Calculated properties

compound  system  theory  result
surface formed when 1.7 F atoms per nm² are added to clean Si(100) with p(2×2) dimer buckling  recoil ejection of SiF from the surface, single 8.285 eV recoil event, entire SiF fragment knocked perpendicularly away from the surface, initially held by 3 Si–Si bonds with its Si atom 1.51 Å lower than the highest atom, lateral cell area 1.18 nm², 0 K  r2SCAN molecular dynamics  force on SiF at 9.08 fs (positive back toward the surface) 3.40 eV/Å; force on SiF at 19.01 fs (positive back toward the surface) 4.43 eV/Å; force on SiF at 30.87 fs (positive back toward the surface) 2.17 eV/Å; force on SiF at 45.36 fs (positive back toward the surface) 1.25 eV/Å; force on SiF at 61.03 fs (positive back toward the surface) 1.16 eV/Å; force on SiF at 80.77 fs (positive back toward the surface) 0.81 eV/Å
α-cristobalite SiO$_{2}$(101) surface with 4.9 F atoms per nm²  recoil ejection of SiF from the surface, 24.24 eV of recoil energy imparted along the outward normal to the entire SiF moiety, attached via 3 Si–O bonds with its Si lying 1.45 Å beneath the topmost atom, 1.63 nm² simulation cell, 0 K, single run  r2SCAN molecular dynamics  force on SiF at 5.45 fs (positive back toward the surface) 10.07 eV/Å; force on SiF at 11.11 fs (positive back toward the surface) 12.26 eV/Å; force on SiF at 18.4 fs (positive back toward the surface) 7.62 eV/Å; force on SiF at 26.95 fs (positive back toward the surface) 4.49 eV/Å; force on SiF at 37.5 fs (positive back toward the surface) 2.39 eV/Å; force on SiF at 48.12 fs (positive back toward the surface) 1.95 eV/Å
Si0.5Ge0.5(100)-(2×1), with one H on each dimer atom, then modified (H replaced by F: 1.6 per nm²)  recoil ejection of SiF from the surface, 7.469 eV of recoil energy imparted along the outward normal to the entire SiF moiety, attached via 3 Si–Ge bonds with its Si lying 1.53 Å beneath the topmost atom, 1.22 nm² simulation cell, 0 K, single run  r2SCAN molecular dynamics  force on SiF at 110.8 fs (positive back toward the surface) 0.58 eV/Å; force on SiF at 139.3 fs (positive back toward the surface) 0.46 eV/Å; force on SiF at 173.8 fs (positive back toward the surface) 0.29 eV/Å